Computed values

- orthorhombic ScPb$_2$NbO$_6$ (Pmm2): DFT (r2SCAN) (remark: doubtful) harmonic mean of the directional hole effective masses 0.633 m₀
- M'-YTaO$_4$ (P2/c), biaxial ε$_∥$ = -1.5%, (001) plane: DFT (PBEsol) harmonic mean of the directional hole effective masses 1.843 m₀, strain energy 5.325 meV/atom, average in-plane stress (tensile positive) -4.515 GPa
- orthorhombic Cs$_3$Cl$_2$Br (Immm): DFT (r2SCAN) (remark: doubtful) harmonic mean of the directional hole effective masses 1.644 m₀
- wurtzite AlN (P63mc), +1.2% shear strain between [0001] and [11-20]: PW91 harmonic mean of the directional hole effective masses 0.690 m₀, strain energy 0.550 meV/atom, shear stress component 1.339 GPa
- tetragonal MgMnO$_3$ (I4/mcm): RPBE (remark: doubtful) harmonic mean of the directional hole effective masses 2.444 m₀
- Na2GaAlO4 (C2/m): RPBE (remark: doubtful) harmonic mean of the directional hole effective masses 1.528 m₀
- monoclinic La$_2$SiGeO$_7$ (Cm): DFT (r2SCAN) (remark: doubtful) harmonic mean of the directional hole effective masses 1.665 m₀
- monoclinic InSc$_5$N$_6$ (Cm): DFT (r2SCAN) harmonic mean of the directional hole effective masses 0.457 m₀
- orthorhombic ordered Hf$_{0.5}$Zr$_{0.5}$S$_2$ (Pmmn): DFT (PBEsol) harmonic mean of the directional hole effective masses 0.367 m₀
- CrO3 (Ama2): DFT (r2SCAN) (remark: doubtful) harmonic mean of the directional hole effective masses 2.208 m₀
- SnSi2O6 (C2), -2.4% biaxial strain in the (001) plane, other dimensions held: DFT (PBE) (remark: doubtful) harmonic mean of the directional hole effective masses 3.208 m₀
- trigonal ordered GaP$_{0.5}$As$_{0.5}$ (P3m1): PBEsol+D3 harmonic mean of the directional hole effective masses 0.165 m₀
- orthorhombic Ba$_2$PbTiO$_6$ (Pmm2), ε = -3.6% along [100], all other strain components zero: DFT (r2SCAN) (remark: doubtful) harmonic mean of the directional hole effective masses 0.643 m₀
- rhombohedral perovskite RbGeI$_3$: DFT-LDA harmonic mean of the directional hole effective masses 0.065 m₀
- W3MoS2Se6 (P3m1), -2.4% uniaxial strain along [11-20]: PBE+D3(BJ) harmonic mean of the directional hole effective masses 1.126 m₀, strain energy 7.658 meV/atom, uniaxial normal stress (compression negative) -5.352 GPa
- tetragonal WO$_3$ (P4/nmm): r²SCAN+rVV10 (remark: doubtful) harmonic mean of the directional hole effective masses 1.660 m₀
- zincblende SnC (F$\bar{4}$3m): SCAN harmonic mean of the directional hole effective masses 0.177 m₀
- rhombohedral GaAlO$_3$ (R3c): DFT (PBEsol) harmonic mean of the directional hole effective masses 1.476 m₀
- monoclinic BaPS$_3$ (P2$_1$/c): revPBE harmonic mean of the directional hole effective masses 1.353 m₀
- trigonal Mo$_2$S$_2$SeTe (P3m1), biaxial ε$_∥$ = +1%, (0001) plane: PBE+rVV10L harmonic mean of the directional hole effective masses 1.008 m₀, strain energy 2.632 meV/atom, average in-plane stress (tensile positive) 2.092 GPa
- monoclinic CuGaSi$_2$O$_6$ (C2/c): DFT (PBEsol) harmonic mean of the directional hole effective masses 4.913 m₀
- Cd5S3Se2 (Cm), +3% biaxial strain in the (001) plane: DFT (PBE) harmonic mean of the directional hole effective masses 0.212 m₀, strain energy 8.810 meV/atom, average in-plane stress (tensile positive) 1.697 GPa
- BaPbHfZrO6 (Pmmm), +2% uniaxial strain along [010]: DFT (PBE) (remark: doubtful) harmonic mean of the directional hole effective masses 1.544 m₀
- monoclinic LaY$_5$Al$_2$O$_{12}$ (Cm), shear strain of +3.38% between the [001] and [010] directions: DFT (r2SCAN) (remark: doubtful) harmonic mean of the directional hole effective masses 1.998 m₀
- monoclinic YScGaN$_3$ (C2/m), using the YScAlN$_3$ cell parameters: DFT (r2SCAN) harmonic mean of the directional hole effective masses 0.470 m₀
- SrGa2As2 (P21/c), -3% biaxial strain in the (001) plane: TASK (remark: doubtful: the k-points may have missed a band edge, or a crossing of bands) harmonic mean of the directional hole effective masses 0.742 m₀
- orthorhombic Pb$_3$Se$_2$Te (Immm), ε = -2.4% along [010], all other strain components zero: DFT (PBE) harmonic mean of the directional hole effective masses 0.116 m₀, strain energy 6.990 meV/atom, uniaxial normal stress (compression negative) -3.059 GPa
- tetragonal PbZrO$_3$ (I4/m): mBJ harmonic mean of the directional hole effective masses 1.259 m₀
- GeSb2S2Te2 (R3m): r²SCAN+rVV10 harmonic mean of the directional hole effective masses 1.155 m₀
- monoclinic ordered Ge$_{0.5}$Si$_{0.5}$O$_2$ (C2), ε = +2.4% along [100], all other strain components zero: DFT (PBE) harmonic mean of the directional hole effective masses 2.148 m₀, strain energy 1.483 meV/atom, uniaxial normal stress (compression negative) 1.635 GPa
- Li₂TiMoO₆ (R3): DFT (PBE) harmonic mean of the directional hole effective masses 2.121 m₀
- rhombohedral Pb$_2$Sn$_2$S$_3$Se (R3m): DFT (r2SCAN) (remark: doubtful: the gap is so narrow that the bands may be inverted) harmonic mean of the directional hole effective masses 0.099 m₀